Formula  Symmetry  Case  Theory  Calculated smallest direct gap [eV]  Hole mass (harmonic mean over directions) [m_e]  Energy relative to the unstrained cell [meV/atom]  Mean in-plane stress, positive in tension [GPa]
CdAl4SbAs3Se  Pm, monoclinic  (100) biaxial strain, ε = +2.25%  DFT-HSE06  1.452  0.283  10.49  2.968